When Sc₃SnO₂ (space group P6₃/mmc, hexagonal) is calculated with HSE06, the ΔEf is -2.14 eV/atom.
We ran HSE06 on LiGaCl4 (space group I-4) and found that its ΔEf is -1.51 eV/atom.
When Rh₂Cu₃ (space group R3̄m, rhombohedral) is calculated with PET-OMat-S (machine-learned potential), the ΔEf is 0.04 eV/atom.
When Ag₂GeS₂Te (space group Imm2, orthorhombic) is calculated with r2SCAN, the ΔEf is -0.23 eV/atom.
We ran r2SCAN on Ga₃AlN₃P (space group Ima2, orthorhombic) and found that its ΔEf is -0.58 eV/atom.
We ran RPA@r2SCAN on ordered HgS₀.₅Se₀.₂₅Te₀.₂₅ (space group I4̄2m, tetragonal) and found that its ΔEf is -0.18 eV/atom.
We ran HSE06 on Hf₄CAs (space group I4₁md, tetragonal) (remark: doubtful: it includes the strain energy of another functional's geometry) and found that its ΔEf is -0.60 eV/atom.
When TiMnSb (space group P4/nmm, tetragonal) is calculated with r2SCAN+rVV10 (remark: doubtful: it includes the strain energy of another functional's geometry), the ΔEf is -0.25 eV/atom.
When TiIrCuIn (space group F4̄3m, cubic) is calculated with WC, the ΔEf is -0.35 eV/atom.
When UMn₂ (space group Imma, orthorhombic) is calculated with r2SCAN (remark: doubtful: the reference from which the result counts may be unsound), the ΔEf is 0.26 eV/atom.
We ran SevenNet-l3i5 (machine-learned potential) on ordered Ba₀.₂₅Sr₀.₂₅Ca₀.₅S₂ (space group P422, tetragonal) and found that its ΔEf is -1.36 eV/atom.
When Y₄SnWS₂ (space group P2/m, monoclinic) is calculated with r2SCAN, the ΔEf is -0.97 eV/atom.